Cu-Al compound CuAl$_{3}$ (P4/mmm), (110) slab, 5.9 Å thin film / PBEsol / vacuum work function 4.6 eV
zinc tin antimonide (I-42d), (110) slab, 6.7 Å thin film / PBE+D3 / vacuum work function 4.5 eV
Rh-Al compound RhAl$_{3}$ (Pm-3m), (111) slab, 4.4 Å thin film / WC / vacuum work function 4.7 eV
Fe-Co-Ni-Pd compound Fe$_{3}$Co$_{3}$NiPd$_{2}$ (P31m), (10-10) slab, 3.8 Å thin film / PBEsol / vacuum work function 4.6 eV
Ca-Au-Cd compound CaAu$_{2}$Cd (Fm-3m), (110) slab, 9.7 Å thin film / AM05 / vacuum work function 3.0 eV
ZrPtSi (zirconium platinum silicide) (F-43m), (110) slab, 4.3 Å thin film / PBE / vacuum work function 3.8 eV
In-Ag compound InAg$_{3}$ (I4/mmm), (100) slab, 8.4 Å thin film / optB88-vdW / vacuum work function 4.2 eV
BaCo2As2 (I4/mmm), (101) surface, 7.4 Å film / PBEsol / vacuum work function 3.8 eV